orthorhombic AgAuCa2Te6Y2 (Amm2), +1% biaxial strain in the (001) plane
functional: DFT (PBEsol)
remark: without LO-TO splitting
highest phonon wavenumber at q = 0 (without LO–TO splitting): 176 cm-1

PdAu2In (Fm-3m)
functional: DFT (PBEsol)
remark: without LO-TO splitting
highest phonon wavenumber at q = 0 (without LO–TO splitting): 149 cm-1

InGeGaTe3 (I4mm), +2% biaxial strain in the (100) plane, other dimensions held
functional: DFT (PBEsol)
remark: without LO-TO splitting
highest phonon wavenumber at q = 0 (without LO–TO splitting): 142 cm-1

isoferroplatinum (FePt3), -1.5% uniaxial strain along [110]
functional: MEAM (force field)
remark: not the ground state; without LO-TO splitting
highest phonon wavenumber at q = 0 (without LO–TO splitting): 221 cm-1

tetragonal LaNi2Si2 (I4/mmm)
functional: DFT (PBEsol)
remark: without LO-TO splitting
highest phonon wavenumber at q = 0 (without LO–TO splitting): 340 cm-1

D022 VPd3 (I4/mmm), +4.5% shear strain between [100] and [001]
functional: DFT (PBEsol)
remark: without LO-TO splitting
highest phonon wavenumber at q = 0 (without LO–TO splitting): 227 cm-1

tetragonal AsCa2CsRbSb (P4mm)
functional: DFT (PBEsol)
remark: without LO-TO splitting
highest phonon wavenumber at q = 0 (without LO–TO splitting): 207 cm-1

tetragonal CuRh5 (P4/mmm)
functional: DFT (PBEsol)
remark: without LO-TO splitting
highest phonon wavenumber at q = 0 (without LO–TO splitting): 256 cm-1

trigonal AsAuGe (P3m1)
functional: HSE06 hybrid DFT
remark: without LO-TO splitting
highest phonon wavenumber at q = 0 (without LO–TO splitting): 169 cm-1

orthorhombic GaO3Sb (Pcca)
functional: r²SCAN+D3(BJ)-ATM
remark: without LO-TO splitting
highest phonon wavenumber at q = 0 (without LO–TO splitting): 809 cm-1

CdAlSiN3 (P21), +3% biaxial strain in the (100) plane, other dimensions held
functional: HSEsol
remark: without LO-TO splitting
highest phonon wavenumber at q = 0 (without LO–TO splitting): 867 cm-1

monoclinic AlAs3GaIn2P (Cm), +2% biaxial strain in the (001) plane
functional: r2SCAN meta-GGA
remark: without LO-TO splitting
highest phonon wavenumber at q = 0 (without LO–TO splitting): 341 cm-1

tetragonal CdHgSe4Zn2 (P-42m), +3% shear strain between [110] and [001]
functional: HSE06 hybrid DFT
remark: without LO-TO splitting
highest phonon wavenumber at q = 0 (without LO–TO splitting): 197 cm-1

AlB2-type ScZn2, -3% biaxial strain in the (0001) plane
functional: r2SCAN meta-GGA
remark: without LO-TO splitting
highest phonon wavenumber at q = 0 (without LO–TO splitting): 256 cm-1

rhombohedral In6Si5 (R-3c)
functional: r2SCAN meta-GGA
remark: without LO-TO splitting
highest phonon wavenumber at q = 0 (without LO–TO splitting): 416 cm-1

RuB (P-6m2), +3.6% biaxial strain in the (11-20) plane, other dimensions held
functional: HSE06 hybrid DFT
remark: without LO-TO splitting
highest phonon wavenumber at q = 0 (without LO–TO splitting): 473 cm-1

trigonal Al2BaO9Sr2Zr (P-3m1)
functional: PET-OMat-S (machine-learned potential)
remark: without LO-TO splitting
highest phonon wavenumber at q = 0 (without LO–TO splitting): 746 cm-1

Zr4NiCu (Cmmm), on the lattice of Zr4PdCu
functional: r2SCAN meta-GGA
remark: without LO-TO splitting
highest phonon wavenumber at q = 0 (without LO–TO splitting): 205 cm-1

orthorhombic C5Si3 (Amm2)
functional: r2SCAN meta-GGA
remark: without LO-TO splitting
highest phonon wavenumber at q = 0 (without LO–TO splitting): 978 cm-1

rhombohedral Ge4SSe3 (R-3m)
functional: r2SCAN meta-GGA
remark: without LO-TO splitting
highest phonon wavenumber at q = 0 (without LO–TO splitting): 226 cm-1

trigonal CMoTi (P31m)
functional: DFT (PBEsol)
remark: without LO-TO splitting
highest phonon wavenumber at q = 0 (without LO–TO splitting): 699 cm-1

trigonal AlPSi (P3m1), -3% biaxial strain in the (0001) plane
functional: r2SCAN meta-GGA
remark: without LO-TO splitting
highest phonon wavenumber at q = 0 (without LO–TO splitting): 531 cm-1

rhombohedral F6TaTl (R-3)
functional: r2SCAN meta-GGA
remark: without LO-TO splitting
highest phonon wavenumber at q = 0 (without LO–TO splitting): 690 cm-1

tetragonal Ba2O5Sc2 (P4/mmm)
functional: DFT (PBEsol)
remark: without LO-TO splitting
highest phonon wavenumber at q = 0 (without LO–TO splitting): 743 cm-1

La2Ni3Ge (P-6m2), -1% biaxial strain in the (0001) plane
functional: r2SCAN meta-GGA
remark: without LO-TO splitting
highest phonon wavenumber at q = 0 (without LO–TO splitting): 254 cm-1

monoclinic O5Sc2Sr2 (C2/m)
functional: DFT (PBEsol)
remark: without LO-TO splitting
highest phonon wavenumber at q = 0 (without LO–TO splitting): 600 cm-1

tetragonal AsGe2LaPt (I4mm)
functional: SevenNet-l3i5 (machine-learned potential)
remark: doubtful: it relaxed to a cell whose proportions differ from the given one's by over 8%; without LO-TO splitting
highest phonon wavenumber at q = 0 (without LO–TO splitting): 245 cm-1

high-cristobalite AlO4P
functional: BLYP
remark: without LO-TO splitting
highest phonon wavenumber at q = 0 (without LO–TO splitting): 1135 cm-1

Ag2AsS3 (Imm2), -3% biaxial strain in the (100) plane
functional: r2SCAN meta-GGA
remark: without LO-TO splitting
highest phonon wavenumber at q = 0 (without LO–TO splitting): 384 cm-1

KCu4P3 (R-3m)
functional: MACE-MPA-0 (machine-learned potential)
remark: without LO-TO splitting
highest phonon wavenumber at q = 0 (without LO–TO splitting): 304 cm-1

Cu2Sb-type AlGeMn
functional: HSE06 hybrid DFT
remark: doubtful; without LO-TO splitting
highest phonon wavenumber at q = 0 (without LO–TO splitting): 325 cm-1

RbLi2ScAs2 (P-3m1)
functional: DFT (PBEsol)
remark: without LO-TO splitting
highest phonon wavenumber at q = 0 (without LO–TO splitting): 461 cm-1